First-principles data

Crystal & Symmetry & Case & Functional & Theoretical smallest direct gap [eV] \\
\hline
ZrSiC2 & P3m1 & -1.6% biaxial strain in the (0001) plane & r²SCAN+D3(BJ)-ATM & 1.163 \\